Ca1 Na1 Te3 Y1 (P3m1) was studied in DFT (r2SCAN) (remark: the crystal is unstable), where its energy to give off solid Te equals 2.80 eV per Te atom.